Calculated properties

Calculations on MgBe3Po4 in P-43m with DD-r2SCANH yield a calculated bandgap energy of 2.35 eV. Calculations on Y2ZnSn in P21/m with HSE06 yield a calculated bandgap energy of 0.00 eV. With HSE12, we obtain for a (001) film of CaIn2Ir4Sn4 (about 14 Å thick (on the ordered crystal's own axes)) a calculated bandgap energy of 0.00 eV. With rSCAN, we obtain for a 2D form of Ge2Bi2Se5 in P-3m1 (2-layer) a calculated bandgap energy of 0.71 eV.